Simulation summary

rev-vdW-DF2 gives a single Sc dopant replacing a host atom 2.3 Å under the Pt(111) surface (remark: this method missed its lab check on pure metals) a substitution energy of Sc for Pt relative to bulk Sc and bulk Pt of -4.66 eV and a segregation energy relative to the equivalent site 4.6 Å below the surface (negative if this site is favored) of -0.38 eV. RPBE on rescaled rev-vdW-DF2 geometries gives one Rh atom filling a single Co vacancy 3.0 Å beneath the Co/Si-terminated (100) facet of CoSi (remark: the same calculation in rev-vdW-DF2 missed its lab check on pure metals; the clean slab may be magnetic) a ΔE for host + Rh(s) → host with Rh replacing one Co + Co(s, ferromagnetic) of -0.18 eV. r²SCAN+rVV10 on rescaled rev-vdW-DF2 geometries predicts that one Nb atom filling a single Si vacancy 5.1 Å beneath the Si/Ti-terminated (0001) facet of Ti5Si3 (remark: the same calculation in rev-vdW-DF2 missed its lab check on pure metals; the slab may have a lower magnetic state) has a substitution energy of Nb for Si relative to bulk Nb and bulk Si of 3.57 eV. RPBE on rescaled rev-vdW-DF2 geometries predicts that H substituted for one Mo atom 4.6 Å beneath the Mo/Si-terminated tetragonal MoSi2(110) surface (H at the side of the vacancy, vacancy formation included) (remark: the same calculation in rev-vdW-DF2 missed its lab check on pure metals) has a replacement energy of Mo by H, with ½ H2(g) as the H source and solid Mo as the Mo reservoir of 4.25 eV. RPBE on rescaled rev-vdW-DF2 geometries predicts that Br in place of one N atom 0.8 Å below the N-terminated ε-TaN(10-11) surface (Br relaxes off the site) (remark: the same calculation in rev-vdW-DF2 missed its lab check on pure metals; metastable, as the impurity lies lower away from the site) has an E_f(Br_N) with μ_Br = E(HBr, g) − ½ E(H2) and μ_N = E(NH3, g) − 3/2 E(H2) of -0.34 eV and a segregation energy relative to the equivalent site 4.8 Å below the surface (negative if this site is favored) of -7.89 eV. rev-vdW-DF2 predicts that substitutional Zn on one Al site 5.7 Å below the Al-terminated NiAl(100) surface (remark: this method missed its lab check on pure metals; the clean slab may be magnetic) has a substitution energy of Zn for Al relative to bulk Zn and bulk Al of 0.77 eV. r²SCAN+rVV10 on rescaled rev-vdW-DF2 geometries gives a single Rh dopant replacing a host atom 2.2 Å under the Ta(110) surface (remark: the same calculation in rev-vdW-DF2 missed its lab check on pure metals) a substitution energy of Rh for Ta relative to bulk Rh and bulk Ta of -0.97 eV and a segregation energy relative to the equivalent site 4.6 Å below the surface (negative if this site is favored) of 0.46 eV. r²SCAN+rVV10 on rescaled rev-vdW-DF2 geometries gives Sc in place of one Ru atom 0.2 Å below the Ru/Si-terminated CsCl-type RuSi(110) surface (remark: the same calculation in rev-vdW-DF2 missed its lab check on pure metals) a substitution energy of Sc for Ru relative to bulk Sc and bulk Ru of -0.86 eV and a segregation energy relative to the equivalent site 4.2 Å below the surface (negative if this site is favored) of -2.53 eV.